When unstrained ZrS2 (P-3m1) is measured, the band gap is 1.82 eV. With PBE0, we obtain for ZrS$_2$ [R-3m] (biaxially strained by -1% in the (0001) plane) a calculated E$_{gap}$ of 2.22 eV.